Calculated properties

| Compound | System | Functional | Theoretical band-gap energy (at the transition state) [eV] |
|---|---|---|---|
| o-ZrO₂ (Pca21) with 6.25 cation % Al filled layer by layer into adjacent cation planes stacked along [001] and compensating vacancies at 1.56% of the O positions | crossing pathway (O through the cation planes, via Pbcm), uniform ferroelectric switching in a Zr₃₀Al₂O₆₃ supercell at zero stress | HSE06 on r2SCAN+rVV10 geometries | 5.30 |
| polar orthorhombic (Pca21) HfO2 with In on 6.25% of the cation sites and compensating vacancies on 1.56% of the O sites | (001) film at 0% biaxial strain, one quasi-random Hf30In2O63 cell, uniform polarization reversal with the polar and spacer layers swapping roles | HSE06 on r2SCAN+rVV10 geometries | 5.24 |